Calculated properties

1. protolytic elimination of HCl from MoHCl3 + H2 to form MoH2Cl2 in the gas phase: ωB97M-V//ωB97X-D3(BJ) (remark: this method missed its lab check on transition metals' reaction enthalpies) reaction enthalpy ΔH_r (298 K) 124.3 kJ mol⁻¹, free enthalpy of reaction Δ_rG at 100 °C and 1 bar 112.6 kJ mol⁻¹, free enthalpy of reaction Δ_rG at 200 °C and 1 bar 109.3 kJ mol⁻¹, free enthalpy of reaction Δ_rG at 300 °C and 1 bar 106.1 kJ mol⁻¹, free enthalpy of reaction Δ_rG at 400 °C and 1 bar 103.0 kJ mol⁻¹
2. antipolar o-ZrO2 (211) film (Pbca, freestanding, 5 cation layers thick), indexed on a 10.1 × 5.3 × 5.1 Å cell, with 3 HF taken up on each face per 91 Å² cell: one-shot HSE06 on r2SCAN+rVV10 orbitals and geometries (remark: not checked against measurements; sensitive to the arrangement of H) ΔIP vs. bare film (bulk VBM reference, mean of both surfaces) -0.25 eV